Computed values

At the TASK on r²SCAN geometries level, InP (F-43m) with Mg on 3.7% of the In sites (7.3×10²⁰ cm⁻³) (periodic array of neutral dopants, at the undoped r2SCAN+rVV10 lattice, no spin-orbit coupling) (remark: the same calculation in HSE06 missed its lab check) shows a band-filling shift of the absorption edge for as many holes in the rigid bands of the dopant-free host of 0.368 eV, an optical effective mass m*$_{opt}$ (undoped host, rigid bands, same hole concentration) of 0.500 mₑ and an unscreened ħω_p (undoped host, rigid bands, same hole concentration) of 1.42 eV.
According to rev-vdW-DF2, the reaction CH$_3$N(CH$_2$)NH$_2$* + O* → CH$_3$N(CH)NH$_2$* + OH* on the W(110) surface (remark: not checked against measurements) has a reaction energy relative to isolated adsorbed species, without coadsorbate interactions of 0.57 eV.
At the CCSD(T)//ωB97X-D3(BJ) level, gaseous CF3CH2OH (name: 2,2,2-trifluoroethanol) shows an ionisation energy (vertical) of 11.90 eV and an adiabatic ionization energy of 11.18 eV.
According to r²SCAN+rVV10, Al$_{0.75}$Sc$_{0.25}$N:La (8.33 cat%), layered hexagonal structure with the layers fixed flat (wz (0001) in-plane lattice, ε$_∥$ = 0%, 1 SQS, Al$_{32}$Sc$_{12}$La$_4$N$_{48}$) has a volume per cation of 22.06 Å^3, an axial ratio c/a of 1.428 and a σ$_∥$ (mean in-plane stress, tensile positive) of -23.1 GPa.
According to optB88-vdW//rev-vdW-DF2, loss of the cyclic CCHCHCHCHCH ligand from adsorbed Ru(cyclo-CCHCHCHCHCH) to the Ru(10$\bar{1}$1) surface, leaving Ru* (remark: the same calculation in rev-vdW-DF2 missed its lab check) has an activation barrier relative to the adsorbed reactant of 0.51 eV.
According to r2SCAN, (Mg, Ge)-codoped w-AlN with Mg on 8.33% and Ge on 8.33% of cation sites (σ = 0, monodomain, single SQS configuration, Al$_{40}$Mg$_4$Ge$_4$N$_{48}$) (remark: not checked against measurements) has an e$_{33}$ of 1.41 C m⁻², an e$_{31}$ of -0.56 C m⁻², an e$_{15}$ of -0.31 C m⁻² and an e$_{31}$,f of -0.96 C m⁻².
According to ωB97M-V/SMD//B3LYP-D4, the splitting of the Si–Si bond of the Si model cluster SiH$_3$-SiH$_3$ on reaction with the HF$_2$⁻ anion under aqueous conditions (3 extra explicit H2O, [etchant] = 1 M, associative pathway) (remark: this method missed its lab check) has an electronic energy of the entrance-channel complex relative to the separated-reactant asymptote of -15.6 kJ mol⁻¹, a TS1 electronic energy relative to infinitely separated reactants (Si-F bond forming, 2 H transfers) of 15.6 kJ mol⁻¹, an E$_{el}$(INT1, adduct) − E$_{el}$(separated reactants) of 5.8 kJ mol⁻¹, an electronic energy of the post-cleavage intermediate Int2 (new ligand on the central atom) relative to the separated-reactant asymptote of 42.3 kJ mol⁻¹, an electronic energy of the third transition state relative to the separated reactants (Si-F forms and H transfer) of 43.2 kJ/mol and an electronic energy of the third intermediate relative to the separated reactants (with the bond broken and a new group on the center) of 31.6 kJ/mol.
At the r²SCAN+rVV10 level, wurtzite Al$_{0.75}$Sc$_{0.25}$N with 8.33% of the anions replaced by P (zero external stress, single Al$_{36}$Sc$_{12}$P$_4$N$_{44}$ SQS cell, concerted ferroelectric switching via layered hexagonal geometry) (remark: not checked against measurements) shows a polarisation switching barrier of 217.1 meV per formula unit, an energy of the polarization-reversed state with respect to the starting state, for a fixed dopant arrangement of 35.1 meV per formula unit and a P$_s$ = ΔP/2 along the c axis of 105.2 μC/cm².
According to r2SCAN, the inversion domain boundary described by Holt's model, with (10$\bar{1}$0) boundary plane, in InN (P6$_3$mc, hexagonal) (laterally displaced from the ideal structure) has an expansion normal to the fault plane of 0.072 Å.
According to LAK ΔSCF on r²SCAN geometries, an O atom (bonded to 1 Si at 1.61 Å and 1 Ta at 2.02 Å with an angle of 132°; 2.1 Å into the amorphous SiO2 from the electrode's outer plane) in a stack of amorphous SiO2 between TaN(001) electrodes with 4.0 more O per nm² (remark: atoms' shifts narrowly missed their lab check; one small model of the interface; the shift's zero is unsure by a few tenths of an eV) has an O 1s CLS vs. mean BE in a-SiO$_2$ at 3–5.5 Å from the metal of -1.59 eV.
According to PBEsol at r²SCAN's lattice, the vacancy–hydrogen complex (Vac$_\text{O}$–H$_\text{i}$) in rhombohedral LaAlO$_3$ (R$\bar{3}$c, rhombohedral) (charge +1, C2 symmetry, local vibrational mode: the 2nd highest of 3) (remark: the H fills the vacancy) has a harmonic frequency calculated in the 80-atom host supercell with one k-point of 979 cm^-1.
According to r2SCAN, near-interfacial V_O defect with one N atom added, a-Al$_2$O$_3$ on a-In$_3$GaZn$_2$O$_8$ (distance from interface 1 into the amorphous In$_3$GaZn$_2$O$_8$: 0.4 Å) (remark: one site in one model; one charge is only metastable; the glass itself may hold the carrier; the same calculation in HSE06 missed its lab check) has a thermodynamic transition level ε(0/-1) relative to the valence band maximum of amorphous In$_3$GaZn$_2$O$_8$ of 1.48 eV.
At the r2SCAN level, an O atom (bonded to 3 In at 2.05 to 2.07 Å) in glassy In$_2$O$_3$ (defect-free, melt-quenched sample 3) (remark: such values missed their lab check; a learned potential made the glass) shows a ¹⁷O quadrupole coupling C_Q (eQV_zz/h) of 3.60 MHz and an asymmetry parameter η of the electric field gradient tensor of 0.29.
According to optB88-vdW//rev-vdW-DF2, SiO adsorbed on Al-terminated θ-CuAl2(001) (remark: the same calculation in rev-vdW-DF2 missed its lab check on binding energies) has a free energy of adsorption with harmonic vibrational contributions at 200 °C and 10 Pa of -1.39 eV, a free energy of adsorption with harmonic vibrational contributions at 300 °C and 10 Pa of -1.14 eV and a free energy of adsorption with harmonic vibrational contributions at 400 °C and 10 Pa of -0.89 eV.
According to DD-r²SCAN, a rhenium dopant on a silicon site (Re$_\text{Si}$) in alpha-quartz SiO$_2$ (global-minimum configuration found for each charge state) (remark: the supercell may bias an open shell's anisotropy; not checked against measurements) has a slope of defect formation energy vs. (001) biaxial tensile strain, charge state +1, Fermi level at VBM of -9 meV/%, a strain derivative of the defect formation energy for uniaxial stress along [100] (tensile strain positive), charge state +1, E$_F$ at the VBM, minimum over defect orientations of -14 meV/% and a maximum strain derivative of the defect formation energy over orientations, uniaxial tension along [100], charge state +1, Fermi level at the VBM of 17 meV/%.
At the transition-state theory on ωB97M-V//r²SCAN+rVV10 with a CCSD(T) cluster correction level, the etch step (*N)2(*NH)Si(NH2) + HF(g) → (*N)2SiF(NH2)···*NH2 (HF adding across the Si-N back bond (to *NH), with a neighbouring group of the surface as the proton's relay) on Si$_3$N$_4$(0001) (β phase) covered by NH$_2$ at 6.0 per nm² and NH at 6.0 per nm² (in-plane supercell area: 1.50 nm2) (remark: r2SCAN+rVV10 missed its lab check on barriers) shows a log10 of the reaction rate per free site (s⁻¹) from the gas at 1 Torr and 250 °C of -5.9, a log10 of the reaction rate per free site (s⁻¹) from the gas at 1 Torr and 600 °C of -2.7, a log10 of the surface reaction rate constant in s⁻¹ at 25 °C, from the adsorbed state of -12.0, a log10 of the surface reaction rate constant in s⁻¹ at 250 °C, from the adsorbed state of -1.6 and a log10 of the surface reaction rate constant in s⁻¹ at 600 °C, from the adsorbed state of 4.0.
At the r²SCAN+rVV10//rev-vdW-DF2 level, the reaction ScCp2Cl* + AlCl2* → ScCp2* + AlCl3* on Al/Sc-terminated Al3Sc(111) (remark: the same calculation in rev-vdW-DF2 missed its lab check) shows a reaction barrier referenced to the separately adsorbed reactants of 0.49 eV.
According to rev-vdW-DF2, the splitting of surface-bound N$_2$H$_4$ into 2 surface-bound NH$_2$ fragments on rhodium(111) with a pre-existing chlorine coverage of 4.0 atoms per nm² (periodic surface cell of 1.01 square nanometres) (remark: this method missed its lab check on clean surfaces' barriers; any barrier to entering the layer is left out) has an apparent activation energy relative to the gas-phase reactant of -1.15 eV.
At the r2SCAN level, Sn on Hf's site next to a vacancy of O in monoclinic HfO2 (P21/c) (in its lowest form at each charge) (remark: not checked against measurements) shows a minimum eigenvalue of the elastic dipole tensor P(q = +2), electron chemical potential at the VBM (positive for a defect that expands the host) of -5.2 eV, an intermediate principal value of the elastic dipole tensor (positive = expansive) for charge state +2, Fermi level at the VBM of 1.8 eV and a maximum eigenvalue of the elastic dipole tensor P$_{ij}$ for q = +2 and E$_F$ = E$_{VBM}$ (positive = expansive) of 4.6 eV.
According to r2SCAN, the carbon–carbon complex (C$_\text{Al}$–C$_\text{O}$) in alpha-Al$_2$O$_3$ (C1-symmetric defect with net charge -1) has a carbon–carbon bond distance in the defect centre of 1.318 Å and a total spin moment m$_{spin}$ of 0 μ_B.
At the HSE06+rVV10 on r²SCAN+rVV10 geometries level, single Na adatom on suspended monolayer 1H (trigonal prismatic) MoS$_2$ with one Mo site occupied by Nb (remark: not checked against measurements) shows a cross-layer diffusion barrier starting at the landing site of 9.21 eV.
At the RPBE level, Ru substituting for Ni at the Σ3 (112)[1$\bar{1}$0] symmetric tilt grain boundary in NiAl with the CsCl structure (1 solute atom per 0.80 nm²) (remark: not checked against measurements) shows a segregation energy at the most stable site, relative to a substitutional site in bulk NiAl (negative = favorable segregation) of -0.11 eV.
At the PBEsol level, anatase-phase TiO$_2$ with 1 Ba substituted for Ti and 1 O atom removed in a cell of 16 formula units (minimum-energy configuration among those examined, at zero applied stress) (remark: the same calculation in r2SCAN+rVV10 missed its lab check; the rutile cell is partly reconstructed; the rutile cell can't hold a distortion that may lower it; the anatase cell is partly reconstructed; these methods wrongly put other TiO2 phases below rutile) shows an energy difference ΔE relative to the rutile structure of -50.5 meV per formula unit.
At the ωB97M-V//ωB97X-D3(BJ) level, the ReO + F⁺ dissociation channel of isolated ReOF⁺ (remark: not checked against measurements; a ground state's spin is unsure; lacks the spin-orbit correction) shows a dissociation energy D_0 of 14.16 eV.
At the RPBE+D4 level, Si at the Ir(111)/bilayer graphene coincidence interface (one solute atom in 0.83 nm², cells matched 13:16 at the surfaces, in-plane twist 13.9°, graphene strains -0.5% and -0.5%) (remark: not checked against measurements; an idealized interface, with no sites tried inside the graphene) shows an E$_{seg}$,min (from a bulk Ir substitutional site, negative if bound) of -0.84 eV.
According to PBE0-D3(BJ)/SMD//B3LYP-D4, the splitting of the silicon model compound SiH$_2$(OH)-SiH$_3$ at the Si-Si bond by HF in water (3 extra explicit H2O, [etchant] = 1 M, associative pathway) (remark: this method missed its lab check) has a ΔG of the reactant complex vs. separated reactants (25 °C) of 15.6 kJ mol⁻¹, a Gibbs energy change from the separated reactants to the first intermediate (adduct) at 25 °C of 56.4 kJ mol⁻¹, a ΔG(TS2, Si–Si cleavage) vs. separated reactants at 25 °C of 83.7 kJ mol⁻¹, a G$_{rel}$ of intermediate 2 after bond scission and attachment of a new group to the center (25 °C, reference: separated reactants) of 72.2 kJ mol⁻¹ and a relative Gibbs energy of the post-reaction complex (25 °C, separated reactants as zero) of -84.1 kJ mol⁻¹.
At the harmonic transition-state theory on RPBE//rev-vdW-DF2 level, the reaction CHOH* → CH* + OH* on Si/Ti-terminated Ti5Si3(0001) (remark: its magnetic state may differ from rev-vdW-DF2's; the program warned about an electronic state) shows a 200 °C forward rate constant, log10(k/s⁻¹) of 12.5, a 300 °C forward rate constant, log10(k/s⁻¹) of 12.6 and a 400 °C forward rate constant, log10(k/s⁻¹) of 12.7.
According to ωB97M-V with measured sublimation enthalpies and rev-vdW-DF2's formation energy of the solid, the reaction TiBr4(g) + 10/3 SiH3CH3(g) → TiSi2(s) + 4/3 SiBr3CH3(g) + 4 H2(g) + 2 CH4(g) (remark: this method missed its lab check) has a heat of reaction at 298 K (ΔH) of -2.05 eV.
At the r2SCAN level, InAs (F-43m) with Si on 1.56% of the In sites (2.8×10²⁰ cm⁻³) (periodic array of neutral dopants, at the undoped r2SCAN+rVV10 lattice, no spin-orbit coupling) (remark: not checked against measurements) shows an E$_F$ relative to the CB edge (undoped host, rigid bands, equal number of added electrons) of 1.201 eV and a density of states at the Fermi energy for a rigid-band model of the pristine host with equal electron density of 1.8e+21 per eV per cm³.
At the rev-vdW-DF2 on r²SCAN+rVV10 geometries level, the reaction Si-N + H2S → Si-SH + H-N of one molecule with one Si-N bond in hydrogenated amorphous silicon nitride (SiN:H) with 20% H (modelled as Si44N62H26) (mean over 3 typical bonds) (remark: barely checked against measurements; the glass is a bond-switching model; probably about 0.2 eV too low, to judge by coupled cluster on molecules; many such bonds gave no path; at some sites the attacked bond doesn't fully break; at some sites it includes a lasting rearrangement of the glass; at some sites a higher saddle may lie on the way) shows a TS energy (relative to the isolated molecule and bare glass) of 2.71 eV.
At the DD-RSH-CAM level, interstitial arsenic (As$_\text{i}$) in 1T-HfS$_2$ (remark: a lower state may be missing; the guest may have taken a host atom's site; not converged with the cell's size; this method missed its lab check) shows a (3+/+) charge transition level above the VBM of 1.63 eV and a (3+/+) charge transition level below the CBM of 0.41 eV.
According to r2SCAN, a Ga atom (bonded to 4 O; 3.99 Å from the defect) at an O vacancy (charge 0; the missing O was bonded to 2 Ga and 1 Zn; nearest metals Zn at 1.4 Å, Ga at 1.7 Å, Ga at 2.8 Å, Ga at 3.6 Å and In at 3.7 Å) in amorphous InGaZnO4 of low density (5.24 g/cm³) (remark: not checked against measurements; a learned potential made the glass; with the core hole its sign may differ) has an initial-state Ga 1s core-level binding energy shift relative to the Ga average in the defect-free film of 0.03 eV and a Ga 1s binding energy shift in the initial-state approximation, relative to the same atom without the defect of 0.02 eV.